Formula, Case, Theory, Remark, Result
amorphous SiO2 with 4.1 OH per nm², "band of the bend of CH bonded to two C and Hf (the 5th highest in wavenumber of 6 such; 2 modes per cell) at the reacting site after the step O-H* + O-Hf(C5H5)(NMe2)2* → (O)2Hf(C5H5)(NMe2)* + HNMe2 (earlier: HfCp(NMe2)3 binds at O-H and loses NMe2 as HNMe2), 1.5 nm² cell", rev-vdW-DF2, "not checked against measurements; one small patch, and a learned potential made the glass; the product may have lower forms", IR intensity per cell from the dynamic dipole normal to the surface 0.6 km/mol
β-Si₃N₄(0001) with NH₂ and NH coverages of 6.0 and 6.0 nm⁻², "band of the antisymmetric Mo-F stretch of F bonded to Mo (2 modes per cell) at the reacting site after the step N-MoF5* + N2H4 → N-MoF4(NHNH2)* + HF (earlier: MoF6 binds at N-H and loses F as HF; one surface proton had also moved), 1.5 nm² cell", r2SCAN+rVV10, "not checked against measurements; the product may have lower forms; less sure, as it couples to atoms that were held", IR intensity per cell from the dynamic dipole normal to the surface 97 km/mol
adsorbate-free Si(001)-(2x1), "band of the bend of SiH bonded to two Si and Sn (the lower in wavenumber of 2 such; one mode per cell) at the reacting site after the step SiH4(g) → SiH3* + H* (at the two atoms of one dimer (bare Si and bare Sn)), 2.4 nm² cell", GGA-PBEsol, "not checked against measurements; the product may have lower forms; rough, from few k-points", IR band intensity per simulation cell (sum over both field directions parallel to the surface) 130 km/mol
"NH₂/H-terminated AlN(101̄0) (one NH₂ on each surface Al, one H on each surface N)", "band of the Al-N stretch of NH2 bonded to Al (mixed with the motion of the slab's own bonds; one mode per cell) at the reacting site after the step N-H* + Hf(NEtMe)4 → N-Hf(NEtMe)3* + HNEtMe, 0.9 nm² cell", r2SCAN+rVV10, not checked against measurements; noisy force constants; the product may have lower forms, IR intensity per cell from the dynamic dipole normal to the surface 12 km/mol
otherwise hydrogen-covered germanium (110) face, "band of the bend of GeH bonded to two Ge (the higher in wavenumber of 2 such; one mode per cell) at the reacting site after the step GeH3* → GeH* + H2(g) (at two bonded surface atoms (Ge-GeH3 and Ge-H)), 1.4 nm² cell", rev-vdW-DF2, not checked against measurements; the product may have lower forms, IR intensity per cell from the dynamic dipole normal to the surface 1.9 km/mol
"hydroxylated α-Al2O3(0001), with 15.3 bridging OH per nm²", "band of the O-H stretch of hydrogen-bonded OH bonded to two Al and Hf (2 modes per cell) at the reacting site before the step O-HfCl3* + H2O → O-HfCl2(OH)* + HCl (earlier: HfCl4 binds at O-H and loses Cl as HCl), 1.4 nm² cell", r2SCAN+rVV10, not checked against measurements, IR intensity per cell from the dynamic dipole normal to the surface 12 km/mol
bare Cu(111), "band of the bend of NH bonded to C and two Cu (the highest in wavenumber of 4 such; one mode per cell) at the reacting site after the step aniline → NHPh* + H* (aniline dissociates at a bond to H), 0.9 nm² cell", GGA-PBEsol, not checked against measurements; the product may have lower forms, IR intensity per cell from the dynamic dipole normal to the surface 5.7 km/mol
hydroxylated m-HfO₂(1̄11) with 2.3 terminal and 2.3 bridging OH groups per nm², "band of the skeletal bend at Hf bonded to F and six O (mixed with the skeletal bend at W bonded to five F and two O; the 2nd highest in wavenumber of 4 such; one mode per cell) at the reacting site after the step O-H* + WF6 → O-WF5* + HF, 1.3 nm² cell", rev-vdW-DF2, not checked against measurements; the product may have lower forms, IR intensity per cell from the dynamic dipole normal to the surface 1.6 km/mol